[DFT-PBEsol] Y2NiGa (space group P4/mmm): near-Fermi-level density of states (DOS, window half-width ≈ 0.2 eV) = 0.634 states/eV per atom, Fermi velocity averaged over the Fermi surface = 3.890 10⁵ m/s
[CHGNet 0.3.0 (machine-learned potential)] trigonal lithium samarium palladium phosphide LiSmPd2P2 (space group P-3m1, No. 164), -2.4% uniaxial strain along [1-100]: elastic strain energy = 1.848 meV/atom, uniaxial stress (tension positive) = -1.529 GPa
[DFT-r2SCAN] monoclinic Co-Pt-Cu compound Co2Pt2Cu3 (space group C2/m, No. 12), +0.75% biaxial strain in the (001) plane: near-Fermi-level density of states (DOS, window half-width ≈ 0.2 eV) = 0.623 states/eV per atom, spin polarisation near the Fermi level = -50.28 %, highest spin moment of any atom = 2.001 μB
[DFT-r2SCAN] Au4Ni (space group I4/mmm), on the lattice of Pd4Ni: mean nearest-neighbour (NN) spacing = 2.624 angstrom, average distance from the Au site to its 12 nearest neighbors = 2.745 angstrom
[AK13] orthorhombic In5B2P5As2 (space group Imm2, No. 44): calculated lowest direct band-gap energy E_dir = 0.394 eV
[DFT-PBEsol] tetragonal Hf2GeSiO8 (space group P-4m2, No. 115), +1.5% biaxial strain in the (001) plane, other dimensions held: lowest Γ-point phonon frequency excluding acoustic modes (imaginary reported as negative) = -135.2 1/cm, one-third of the trace of the high-frequency dielectric tensor = 4.090, long-wavelength refractive index n∞ averaged over polarisation directions = 2.022, optical anisotropy Δn (ne − no) = 0.023
[rev-vdW-DF2] trigonal tantalum tin telluride Ta2Sn3Te10 (space group P-3m1, No. 164): formation energy per atom = -0.13 eV/atom
[MACE-MPA-0 (machine-learned potential)] tetragonal Zr-Ru-Zn compound Zr3RuZn2 (space group I4/mmm, No. 139), I4/mmm order with 67% unlike pairs: volume = 18.2 Å³/atom
[DFT-PBEsol] Sc4NiAu2Ga (space group R-3m): near-Fermi-level density of states (DOS, window half-width ≈ 0.2 eV) = 0.691 states/eV per atom, Voigt–Reuss–Hill shear modulus = 38.41 GPa, VRH-averaged elastic modulus E = 103.2 GPa, elastic stiffness c11 = 166.6 GPa, elastic stiffness c12 = 92.72 GPa, elastic stiffness c13 = 69.93 GPa
[PET-OMAD-S (machine-learned potential)] BaPbTe2 (space group P4/mmm): bulk modulus B0 = 37 GPa
[r2SCAN+rVV10] monoclinic Sb3S4 (space group C2/m, No. 12): volume = 25.0 Å³/atom
[DFT-PBEsol] cubic nickel cobalt silicide Ni2CoSi (space group F-43m, No. 216): lowest Γ-point phonon frequency excluding acoustic modes (imaginary reported as negative) = 198.0 1/cm